DFT results

1. BN (F-43m), Si on B's site next to a vacancy of B, charge 0, spin 1, about Cs symmetry, nucleus: B with 4 N at 1.50 to 1.58 Å, 3.09 Å from the atom with the most spin, mean of 2 alike: DD-PBE0 on HSE06 geometries isotropic hyperfine parameter a for ¹¹B -7.27 MHz, b(¹¹B) (A∥ = a + 2b) 0.99 MHz, e²qQ/h for ¹¹B -0.58 MHz, Voronoi atomic spin population ρ -0.007 electrons